According to r2SCAN, the N_{Ge}-O_{i} complex in Ge (at the measured lattice, charge +1, Cs symmetry, local vibrational mode: the 3rd highest of 5, shared by the defect's O and N) has an isotope shift of the harmonic wavenumber (¹⁸O in place of ¹⁶O at the defect's O) of -7.1 cm-1 and an isotope shift of the harmonic wavenumber (¹⁵N in place of ¹⁴N at the defect's N) of -4.4 cm-1.

According to r2SCAN, the B_{C}-C_{i} complex in diamond (C) (charge 0, C1 but nearly Cs symmetry, local vibrational mode: the 2nd highest of 2, mainly a stretch of C-C) has an isotope shift of the harmonic wavenumber (¹³C in place of ¹²C at the defect's C) of -12.5 cm-1 and an isotope shift of the harmonic wavenumber (¹³C in place of ¹²C at a C 1.35 Å from the defect's C) of -29.7 cm-1.

At the r2SCAN level, the C_{As}-V_{As} complex in AlAs (charge 0, Cs symmetry, local vibrational mode: the 10th highest of 11 found about its light atoms, mostly of atoms other than the defect's C, in a phonon gap) (remark: its lab check passed, but had no case like this; the defect has a further local mode, which wasn't calculated) shows an isotope shift of the harmonic wavenumber (¹³C in place of ¹²C at the defect's C) of -1.1 cm-1.

According to r2SCAN, Al on Zn's site next to Sn on Zn's site in wurtzite ZnO in P63mc (charge +1, Cs symmetry, local vibrational mode: the highest of 7, mainly a stretch of O-Al) (remark: its lab check passed, but had no case like this; the structure may be metastable in r2SCAN) has an isotope shift of the harmonic wavenumber (¹⁸O in place of ¹⁶O at an O 1.76 Å from the defect's Al) of -22.6 cm-1.

At the r2SCAN level, S on N's site in wurtzite GaN in P63mc (charge +1, C3v symmetry, local vibrational mode: the 2nd highest of 2, 2-fold degenerate, in a phonon gap) (remark: its lab check passed, but had no case like this) shows an isotope shift of the harmonic wavenumber (³⁴S in place of ³²S at the defect's S) of -9.2 cm-1.

According to r2SCAN, As on B's site next to interstitial H in cubic BAs in F-43m (charge +1, C3v symmetry, local vibrational mode: the highest of 2, mainly a stretch of As-H) (remark: the cell may be too small) has an isotope shift of the harmonic wavenumber (D in place of the defect's H) of -596.4 cm-1 and a harmonic H/D wavenumber ratio (D in place of the defect's H) of 1.407.

At the r2SCAN level, the Hf_{La}-H_{i} complex in hexagonal La2O3 in P-3m1, No. 164 (charge 0, at a 4-fold site of O, Cs symmetry, local vibrational mode: the 2nd highest of 5) shows an isotope shift of the harmonic wavenumber (D in place of the defect's H) of -241.8 cm-1 and a harmonic H/D wavenumber ratio (D in place of the defect's H) of 1.354.

According to r2SCAN, the N_{i}-N_{i} complex in AlN (charge +2, Cs symmetry, local vibrational mode: the highest of 4, shared by the defect's N and N) has an isotope shift of the harmonic wavenumber (¹⁵N in place of ¹⁴N at both of the defect's N) of -45.9 cm-1 and an isotope shift of the harmonic wavenumber (¹⁵N in place of ¹⁴N at an N 1.34 Å from the defect's N) of -1.7 cm-1.

At the r2SCAN level, the P_{Ge}-O_{i} complex in zinc-blende SiGe (an ordered alloy, charge +1, Cs symmetry, local vibrational mode: the 2nd highest of 7) shows an isotope shift of the harmonic wavenumber (¹⁸O in place of ¹⁶O at the defect's O) of -9.9 cm-1 and an isotope shift of the harmonic wavenumber (³⁰Si in place of ²⁸Si at a Si 1.60 Å from the defect's O) of -7.2 cm-1.

According to r2SCAN, the Sc_{Hf}-Si_{Hf} complex in polar orthorhombic HfO2 in Pca21, No. 29 (charge -1, C1 symmetry, local vibrational mode: the 2nd highest of 2, mainly a stretch of O-Si) (remark: its lab check passed, but had no case like this; the structure may be metastable in r2SCAN; may lie within the host's longitudinal optical band) has an isotope shift of the harmonic wavenumber (³⁰Si in place of ²⁸Si at the defect's Si) of -3.6 cm-1 and an isotope shift of the harmonic wavenumber (¹⁸O in place of ¹⁶O at an O 1.67 Å from the defect's Si) of -26.7 cm-1.

At the r2SCAN level, Al_{Y} in cubic Y2O3 in Ia-3, No. 206 (charge +2, C2 symmetry, local vibrational mode: the 2nd highest of 2, mainly a stretch of O-Al) (remark: its lab check passed, but had no case like this; may lie within the host's longitudinal optical band) shows an isotope shift of the harmonic wavenumber (¹⁸O in place of ¹⁶O at an O 1.82 Å from the defect's Al) of -17.3 cm-1.

According to r2SCAN, the C_{O}-Ti_{Zr} complex in monoclinic ZrO2 in P21/c, No. 14 (charge +4, at a 3-fold site of O, C1 symmetry, local vibrational mode: the 2nd highest of 2, mainly a stretch of O-C) (remark: its lab check passed, but had no case like this; the structure may be metastable in r2SCAN) has an isotope shift of the harmonic wavenumber (¹³C in place of ¹²C at the defect's C) of -32.2 cm-1 and an isotope shift of the harmonic wavenumber (¹⁸O in place of ¹⁶O at an O 1.30 Å from the defect's C) of -24.4 cm-1.